crystal  space group  case  theory  E_strain [meV per atom]  avg. in-plane stress (+ = tension) [GPa]
ScAlN₂  #156  -0.8% (0001) biaxial strain  DFT (PBEsol)  1.184  -1.867